{"compound": "Al2TiCl8", "space_group": "C2/c", "method": "r2SCAN + spin-orbit coupling", "orbital contribution to the Ti magnetic moment with spins oriented along [0.20 0 1] [Bohr magnetons]": -0.029}
{"compound": "monoclinic CoTi2S4", "space_group": "C2/m", "method": "r2SCAN + spin-orbit coupling", "orbital contribution to the Co magnetic moment with spins oriented along [1 0.06 0.97] [Bohr magnetons]": 0.076, "orbital contribution to the Co magnetic moment with spins oriented along [0 0.84 1] [Bohr magnetons]": 0.067}